{"compound": "monoclinic Ge3Sn2SiN8", "space_group": "Pm, No. 6", "method": "PET-OMat-S (machine-learned potential)", "volume [Å³/atom]": 13.7}
{"compound": "19H-SiC", "system": "ε_biax = -1.5% in the (0001) plane", "expt.": "unstrained SiC (α, 19-layer, P3m1): a = 3.073, c = 47.75 Å; unstrained SiC (α, P63mc): density = 3.2 g/cm³ (ceramic, sintered)", "method": "r²SCAN", "lattice constant a [Å]": 3.031, "lattice constant c [Å]": 47.96, "density [g/cm³]": 3.315, "mean distance to the nearest neighbour [Å]": 1.863, "shortest distance from C to its first shell of neighbours [Å]": 1.862, "longest distance from C to its first shell of neighbours [Å]": 1.890}
{"compound": "InGaPAs", "space_group": "P3m1", "system": "+1.2% biaxial strain in the (0001) plane", "method": "PET-OMAD-S (machine-learned potential)", "volume [Å³/atom]": 24.5}
{"compound": "orthorhombic Cd3MgS2Se2", "space_group": "Amm2, No. 38", "method": "LDA", "mean electron mass [m_e]": 0.12}
{"compound": "Cd2ZnTe3", "space_group": "I-4m2", "system": "-1% uniaxial strain along [001]", "method": "GGA-PBEsol", "mean transverse strain [%]": 0.399}
{"compound": "wurtzite BN", "system": "-1% uniaxial strain parallel to [1-100]", "expt.": "unstrained BN (zincblende, F-43m): electronic permittivity = 4.46 (300 K)", "method": "LDA", "lowest optical phonon at the zone centre (negative if imaginary) [cm⁻¹]": 474.8, "mean electronic relative permittivity": 4.570}
{"compound": "tetragonal Ti2SrBaO6", "space_group": "P4/mmm, No. 123", "system": "67% unlike-species pairs, P4/mmm ordering", "expt.": "Ba0.5Sr0.5TiO3 (alloy, Pm-3m): optical gap = 3.05 eV (film, spin-coated at 5500 rpm on Si(100), annealed 850 C, reflectance Tauc plot)", "method": "r²SCAN", "remark": "doubtful: the cells may differ in a second way, such as a distortion that only some of them made, so their differences needn't come from the stated change", "calculated band gap [eV]": 2.23}
{"compound": "tetragonal TaTiBa2O6", "space_group": "P4/mmm, No. 123", "system": "+2.4% uniaxial strain parallel to [001]", "method": "r²SCAN", "density of states within about 0.2 eV of the Fermi level [states/eV per atom]": 0.248, "energy relative to the unstrained cell [meV/atom]": 5.378, "uniaxial stress, positive in tension [GPa]": 5.440}